Bis(cyclopentadienyl)cobalt adsorbed on a full inhibitor layer of (dimethylamino)trimethylsilane (bound by SiMe3(NMe2) + H* → SiC3H9* + C2H7N; 2.8 per nm²) on a-SiO2 (4.1 OH/nm²) (cell footprint 1.45 nm²) was studied in transition-state theory on r²SCAN+rVV10 (remark: not checked against measurements; one patch of a glass that a learned potential made; the slab has a lower form; with estimated vibrations), where its activation energy for molecular desorption from the Arrhenius equation at 250 °C equals 0.41 eV, its log10 of the prefactor of molecular desorption in s⁻¹ at 250 °C equals 16.2, its log10 of the rate constant for non-dissociative desorption in s⁻¹ at 150 °C equals 11.3, its log10 of the rate constant for non-dissociative desorption in s⁻¹ at 250 °C equals 12.2 and its log10 of the rate constant for non-dissociative desorption in s⁻¹ at 350 °C equals 12.8.
Trimethylamine adsorbed on non-crystalline Si3N4 with 4.3 surface NH2 and 4.3 surface NH per square nanometer (cell footprint 1.16 nm²) was studied in transition-state theory on ωB97M-V//r²SCAN+rVV10 (remark: not checked against measurements; one patch of a glass that a learned potential made; the slab has a lower form), where its activation energy for molecular desorption from the Arrhenius equation at 250 °C equals 0.48 eV, its log10 of the rate constant for non-dissociative desorption in s⁻¹ at 150 °C equals 10.0, its log10 of the rate constant for non-dissociative desorption in s⁻¹ at 250 °C equals 11.1, its log10 of the rate constant for non-dissociative desorption in s⁻¹ at 350 °C equals 11.9 and its log10 of the rate constant for non-dissociative desorption in s⁻¹ at 450 °C equals 12.4.
Within transition-state theory on r²SCAN+rVV10, MoO2Cl2 adsorbed on a full inhibitor layer of (dimethylamino)trimethylsilane (bound by SiMe3(NMe2) + H* → SiC3H9* + C2H7N; 2.7 per nm²) on a-Al2O3 (7.2 OH/nm²) (cell footprint 1.11 nm²) (remark: not checked against measurements; one patch of a glass that a learned potential made; the slab has a lower form; with estimated vibrations) is found to have an activation energy for molecular desorption from the Arrhenius equation at 400 °C of 0.50 eV, a log10 of the prefactor of molecular desorption in s⁻¹ at 400 °C of 16.4, a log10 of the rate constant for non-dissociative desorption in s⁻¹ at 250 °C of 11.5 and a log10 of the rate constant for non-dissociative desorption in s⁻¹ at 400 °C of 12.7.
Within transition-state theory on optB88-vdW//r²SCAN+rVV10, bis(ethylbenzene)molybdenum adsorbed on clean (110) surface of tungsten (cell footprint 1.13 nm²) (remark: not checked against measurements; a lower, reacted state exists; a structure isn't fully relaxed; crowded by its periodic images; the adsorbed molecule has a nearly broken bond) is found to have an activation energy for molecular desorption from the Arrhenius equation at 250 °C of 3.92 eV, a log10 of the rate constant for non-dissociative desorption in s⁻¹ at 150 °C of -28.8, a log10 of the rate constant for non-dissociative desorption in s⁻¹ at 250 °C of -19.8, a log10 of the rate constant for non-dissociative desorption in s⁻¹ at 350 °C of -13.8 and a log10 of the rate constant for non-dissociative desorption in s⁻¹ at 450 °C of -9.4.
Within transition-state theory on r²SCAN+rVV10, butyltrihydroxysilane adsorbed on clean (0001) surface of ruthenium (cell footprint 1.01 nm²) is found to have an activation energy for molecular desorption from the Arrhenius equation at 250 °C of 1.63 eV, a log10 of the prefactor of molecular desorption in s⁻¹ at 250 °C of 19.1, a log10 of the rate constant for non-dissociative desorption in s⁻¹ at 150 °C of -0.4, a log10 of the rate constant for non-dissociative desorption in s⁻¹ at 250 °C of 3.4, a log10 of the rate constant for non-dissociative desorption in s⁻¹ at 350 °C of 5.9 and a log10 of the rate constant for non-dissociative desorption in s⁻¹ at 450 °C of 7.7.
Methoxo(methyl)bis(methylcyclopentadienyl)hafnium adsorbed on a full inhibitor layer of butanethiol (bound by BuSH + OH* → C4H9S* + H2O; 3.3 per nm²) on a-HfO2 (6.7 OH/nm²) (cell footprint 1.19 nm²) was studied in transition-state theory on r²SCAN+rVV10 (remark: not checked against measurements; one patch of a glass that a learned potential made; with estimated vibrations), where its activation energy for molecular desorption from the Arrhenius equation at 250 °C equals 0.94 eV, its log10 of the prefactor of molecular desorption in s⁻¹ at 250 °C equals 18.8, its log10 of the rate constant for non-dissociative desorption in s⁻¹ at 150 °C equals 7.6, its log10 of the rate constant for non-dissociative desorption in s⁻¹ at 250 °C equals 9.7 and its log10 of the rate constant for non-dissociative desorption in s⁻¹ at 350 °C equals 11.2.
(1-ethyl-1,4-cyclohexadiene)(ethylbenzene)ruthenium adsorbed on bare TiN(100) slab (cell footprint 1.16 nm²) was studied in transition-state theory on optB88-vdW//r²SCAN+rVV10 (remark: not checked against measurements; a lower, reacted state exists; crowded by its periodic images), where its activation energy for molecular desorption from the Arrhenius equation at 250 °C equals 1.24 eV, its log10 of the rate constant for non-dissociative desorption in s⁻¹ at 150 °C equals 3.4, its log10 of the rate constant for non-dissociative desorption in s⁻¹ at 250 °C equals 6.2, its log10 of the rate constant for non-dissociative desorption in s⁻¹ at 350 °C equals 8.1 and its log10 of the rate constant for non-dissociative desorption in s⁻¹ at 450 °C equals 9.5.